With PBE, we obtain for the (001) surface of GeSi4 (space group C2/m) (8.3 Å film, hydrogen-capped) a distance between the slab's top and bottom atomic planes, not counting H of 6.974 angstrom and a closest contact distance among atoms other than hydrogen of 2.358 angstrom.
With PBEsol, we obtain for the LuInO$_3$(10$\bar{1}$1) surface (space group R$\bar{3}$) (9.2 Å film) a CBM depth below vacuum of 3.46 eV.
Calculations on the MoCo$_2$B$_4$(001) surface (space group Immm) (12.3 Å film) with LDA yield a vacuum work function of 5.39 eV.
Calculations on orthorhombic ordered Zr0.5Ti0.5PCl (space group Pmm2) with PBE+D3(BJ) yield a DOS within ~0.2 eV of E$_F$ of 0.159 states/eV per atom.